Simulation summary

hafnium silicate [I4_1/amd, No. 141], (110) face, 11.6-Å-thick slab
functional: revPBE
electron affinity: 2.94 eV